With RPBE, we obtain for paired Zr and Si vacancies in ZrSi2 [Cmcm] (remark: the same calculation in r2SCAN missed its lab check on diffusion in compounds; a lower path may exist) a migration barrier (along a) of 2.09 eV, an activation energy of diffusion, formation plus migration (along a, stoichiometric crystal at 300 °C) of 4.35 eV, a migration barrier (along c) of 2.08 eV and an activation energy of diffusion, formation plus migration (along c, stoichiometric crystal at 300 °C) of 4.33 eV. With PBEsol, we obtain for an adatom of silicon on the Si-terminated (112) facet of LaSi2 in the ThSi2 structure (without reconstruction, thermodynamically most stable termination) (remark: the same calculation in r2SCAN missed its lab check on pure metals' adatoms; this ideal face wouldn't be stable in equilibrium) a migration barrier (across [-110]) of 1.38 eV. Calculations on Li migration by the vacancy mechanism in CoSi2 [Fm-3m] (on Si's site, paired with a vacancy of Si) with optB86b-vdW on r2SCAN geometries (remark: not checked against measurements; an upper bound; a lower path may be missing; activation energies built on it missed their lab check) yield a migration barrier (in all three dimensions) of 1.60 eV and a top of the highest hop in which the guest moves (above the lowest guest-vacancy pair) of 1.01 eV. With PBEsol, we obtain for diffusion of interstitial Mn in ordered Hf0.5Zr0.5O2 [Pc] (an ordered alloy, path: the lowest for long-range travel along one line, charge +3) (remark: not checked against measurements) a migration barrier of 2.39 eV. With RPBE, we obtain for Sc on Si's site paired with one Si vacancy in ScSi [Cmcm] (remark: the same calculation in r2SCAN missed its lab check on diffusion in compounds) a migration barrier (along a) of 3.02 eV, an activation energy of diffusion, formation plus migration (along a, stoichiometric crystal at 300 °C) of 7.73 eV, a migration barrier (along b) of 3.45 eV, an activation energy of diffusion, formation plus migration (along b, stoichiometric crystal at 300 °C) of 8.15 eV, a migration barrier (along c) of 1.74 eV and an activation energy of diffusion, formation plus migration (along c, stoichiometric crystal at 300 °C) of 6.44 eV. With optB86b-vdW on r2SCAN geometries, we obtain for diffusion of interstitial Si in TaN [P-6m2] (remark: not checked against measurements) a migration barrier (within the (001) plane) of 2.60 eV, a upper bound on the migration barrier (in all three dimensions) of 4.39 eV, a solution energy at the highest saddle (against bulk Si) of 11.23 eV, an energy of the true interstitial above the lowest form, where it takes a host atom's site of 1.39 eV and a migration barrier as a true interstitial, never resting on a host atom's site of 1.21 eV. Calculations on diffusion of interstitial Ag in TiSi2 [Fddd] (cell setting with a < b < c) with PBEsol on r2SCAN geometries (remark: not checked against measurements) yield a migration barrier (along [110]) of 0.51 eV, a migration barrier (in all three dimensions) of 0.67 eV and a solution energy at the highest saddle (against bulk Ag) of 4.78 eV. With RPBE on r2SCAN geometries, we obtain for W diffusion via vacancies in AlTi2N [P63/mmc] (substitutional on the Al site, paired with V_Al) (remark: not checked against measurements; activation energies built on it missed their lab check) a migration barrier (within the (001) plane) of 1.02 eV and a top of the highest hop in which the guest moves (above the lowest guest-vacancy pair) of 1.02 eV. With HSE06, we obtain for diffusion of interstitial N in monoclinic ZrO2 (path: the lowest for long-range travel within one plane, charge +3) (remark: not checked against measurements) a migration barrier of 1.64 eV, a migration volume (positive if pressure raises the barrier) of 4.4 Å³, a slope of the migration barrier with tensile biaxial strain in the (001) plane of -64 meV/% and a slope of the migration barrier with tensile strain under uniaxial stress along [100] of -14 meV/%. With PBEsol on r2SCAN geometries, we obtain for diffusion of interstitial Co in AlV2C [P63/mmc] (remark: not checked against measurements) a migration barrier (within the (001) plane) of 0.44 eV, a upper bound on the migration barrier (in all three dimensions) of 5.11 eV and a solution energy at the highest saddle (against bulk Co) of 2.53 eV. Calculations on diffusion of the Al vacancy in bulk L12 Al3Sc with r2SCAN (remark: not checked against measurements) yield a migration barrier of 1.05 eV. With RPBE on r2SCAN geometries, we obtain for diffusion of interstitial Sn in MoSi2 [I4/mmm] (remark: not checked against measurements; a lower, disordered structure isn't counted) a migration barrier (within the (001) plane) of 2.26 eV and a upper bound on the migration barrier (in all three dimensions) of 3.45 eV. With r2SCAN, we obtain for the Ru adatom on hcp Ru(10-11) (ideal cut, lowest-energy termination) (remark: this method missed its lab check; uses lower magnetic states in which it wasn't relaxed) a migration barrier (along [010]) of 1.02 eV, an activation energy of diffusion, formation plus migration (along [010]) of 1.78 eV, a migration barrier (across [010]) of 1.02 eV and an activation energy of diffusion, formation plus migration (across [010]) of 1.78 eV. With PBEsol, we obtain for diffusion of interstitial Na in monoclinic HfO2 [P21/c] (path: the lowest for long-range travel within one plane, charge +1) (remark: not checked against measurements) a migration barrier of 2.55 eV. With PBEsol on r2SCAN geometries, we obtain for diffusion of interstitial Mo in AlTiN2 [I41/amd] (chemically ordered alloy) (remark: not checked against measurements; a lower path may be missing) a migration barrier (in all three dimensions) of 2.17 eV and a solution energy at the highest saddle (against bulk Mo) of 11.52 eV. With HSE06 on r2SCAN geometries, we obtain for Co migration by the interstitial mechanism in W2C [P-31m] (remark: not checked against measurements; a hybrid on so coarse a k-mesh is unreliable in a metal) a migration barrier (in all three dimensions) of 2.09 eV.